When δ-Al₃Pd₂ is calculated with r2SCAN, for its lowest face, the surface formation energy per unit area is 1.37 J/m^2 and the work function is 4.42 eV. We ran r²SCAN on the (210) surface of HfMo2 (space group Fd-3m) and found that its surface energy γ is 2.99 J/m^2.